First-principles data

Q: What does transition-state theory on ωB97M-V//r²SCAN+rVV10 give for the reaction Mo(cht)(CO)2* + H2 → Mo(cht)(CO)2(H2) (which leaves the surface) on Mo(cht)(CO)₂*-decorated amorphous HfO₂ (6.7 OH per nm²), made by Mo(cht)(CO)₃ → Mo(cht)(CO)₂* + CO (1.19 nm² slab cell, gas phase at 10 Pa) (remark: not checked against measurements; a higher saddle may lie on the way; one patch of a glass that a learned potential made; the precursor's own reaction is doubtful; the reference surface relaxed to a lower form; the surface rearranged as it relaxed)?
A: The Arrhenius activation energy of the reaction from the adsorbed state (250 °C) is 0.75 eV, the log10 of the rate constant of the reaction from the adsorbed state in s⁻¹ (250 °C) is 4.4, the log10 of the reverse rate constant in s⁻¹ (250 °C) is 7.3 and the log10 of the reaction probability per collision (250 °C) is -8.7.

Task: estimate the transition-state theory on r²SCAN+rVV10 result for the reaction NiCp2 → Ni(C5H5)* + C5H5* (NiCp2 = bis(cyclopentadienyl)nickel) on bare TiN(100) surface (1.16 nm² slab cell, gas phase at 10 Pa) (remark: this method missed its lab check on sticking probabilities; from a constrained structure, not a true saddle; with estimated vibrations).
Answer: log10 of the reverse rate constant in s⁻¹ (250 °C) -3.0 and log10 of the reaction probability per collision (250 °C) 0.0